Simulation summary

| crystal | symmetry | case | functional | elastic strain energy [meV atom⁻¹] | σ (uniaxial, tension positive) [GPa] |
|---|---|---|---|---|---|
| chalcopyrite MgSiN2 | I-42d, tetragonal | -0.8% uniaxial strain along [001] | PBE | 0.187 | -0.645 |